(101)-oriented tetragonal MgCu2Si2 surface (I4/mmm) | r2SCAN meta-GGA | vacuum work function 3.66 eV
rhombohedral Hf3C2Bi2 (R-3m) | r2SCAN meta-GGA | bulk modulus B0 60 GPa
(101)-oriented monoclinic NaTi2Ta2N5 surface (C2/m) | GGA-PBEsol | γ_surf 1.13 J m⁻²
α-quartz GeO2 (P3121) | r2SCAN meta-GGA | bulk modulus B0 41 GPa; vs expt.: bulk modulus 26.5 GPa (quartz structure, isothermal, fitted pressure derivative 16.8, static compression)
tetragonal NiSi3P4 (I-42m) | the study of doping limits (r²SCAN, against HSE06's band edges) | p-type Fermi level limit above Ev -0.93 eV | n-type dopability limit below the conduction-band minimum (CBM) -0.24 eV
Ag2GeO3 (Cmc21) | HSE06 hybrid DFT | calculated Eg (direct) 1.55 eV
CsReO4 (Pbcn) | r²SCAN+rVV10 | atomic volume 21.6 Å^3/atom
rhombohedral BaGe(BO3)2 (R-3c) | r²SCAN+rVV10 | ΔHf -2.62 eV per atom